Simulation summary

CoF2* on Co/Si-terminated CoSi2(110); detailed balance with unit sticking on rev-vdW-DF2 (remark: this method missed its lab check on binding energies; some starts fell apart, so it may be short-lived); log10 of the desorption rate constant in s⁻¹ (200 °C): -10.7; log10 of the desorption rate constant in s⁻¹ (300 °C): -5.8; log10 of the desorption rate constant in s⁻¹ (400 °C): -2.5
gas-phase silylation reaction NbBr5 + SiH2Cl2 → Nb(SiHCl2)Br4 + HBr; PBE0-D3(BJ)//ωB97X-D3(BJ) (remark: not checked against measurements); activation enthalpy at 298 K (from separated reactants, singlet path): 101.6 kJ/mol
Bi_4 on the Ru(0001) surface with θ_H = 1 ML in fcc hollows, unreacted on the surface; PBEsol (remark: the same calculation in r2SCAN+rVV10 missed its lab check); energy of the heaped or upright form less the flat-lying form: 1.50 eV
TaN (P-62m), La migration by the vacancy mechanism, on Ta's site, paired with a vacancy of Ta, rich limits set by the pure elements or spontaneous vacancies, ignoring other compounds; optB86b-vdW on r2SCAN geometries (remark: the same calculation in r2SCAN missed its lab check; may not be converged with the cell's size; a structure wasn't relaxed in its final electronic state; diffusion in real samples may be far faster); activation energy of diffusion with equilibrium vacancies (Ta-rich): 7.57 eV; activation energy of diffusion with equilibrium vacancies (N-rich): 4.89 eV